r2SCAN with half a core hole run on amorphous form of InGaZnO4, O atom (of a hydroxyl; neighbours In at 2.21 Å (which has 6 O), In at 2.22 Å (6 O), Ga at 2.23 Å (5 O); H at 0.965 Å; 0.96 Å from the defect) at interstitial H (charge +1; as a hydroxyl; nearest metals Ga at 2.6 Å, In at 2.7 Å, In at 2.7 Å, Ga at 3.0 Å and Zn at 3.4 Å), spectral broadening 1 eV, measured ZnO peak used as the energy calibration standard (remark: not checked against measurements; a learned potential made the glass; includes a lasting rearrangement of the glass) finished: peak cross-section of the O K-edge absorption (1st of 3 peaks) = 1.08 Mb, peak cross-section of the O K-edge absorption (2nd of 3 peaks) = 1.21 Mb, peak cross-section of the O K-edge absorption (3rd of 3 peaks) = 0.73 Mb
LAK with a full core hole on r2SCAN geometries run on amorphous gallium zinc oxide with an atomic Ga:Zn ratio of 5:1, O atom (neighbours Ga at 1.85 Å (which has 4 O), Ga at 1.85 Å (4 O), Zn at 1.99 Å (5 O)), pristine structure from quench run 6, 1 eV line broadening, absolute energy scale set by the measured peak of ZnO (remark: not checked against measurements; a learned potential made the glass) finished: peak cross-section of the O K-edge absorption (1st of 3 peaks) = 1.00 Mb, peak cross-section of the O K-edge absorption (2nd of 3 peaks) = 0.99 Mb, peak cross-section of the O K-edge absorption (3rd of 3 peaks) = 0.43 Mb
r2SCAN with half a core hole run on amorphous oxide with a metal composition of In:Ga:Zn = 2:1:3, O atom (neighbours Zn at 1.90 Å (which has 2 O), Zn at 1.96 Å (4 O), Zn at 2.03 Å (5 O), Zn at 2.08 Å (4 O); 2.83 Å from the defect) at an O vacancy (charge 0; the missing O was bonded to 1 In and 2 Zn; nearest metals Zn at 1.2 Å, In at 1.8 Å, Zn at 2.5 Å, Zn at 3.3 Å and Zn at 3.3 Å), spectral broadening 1 eV, measured ZnO peak used as the energy calibration standard (remark: not checked against measurements; a learned potential made the glass) finished: peak cross-section of the O K-edge absorption (1st of 2 peaks) = 1.41 Mb, peak cross-section of the O K-edge absorption (2nd of 2 peaks) = 0.42 Mb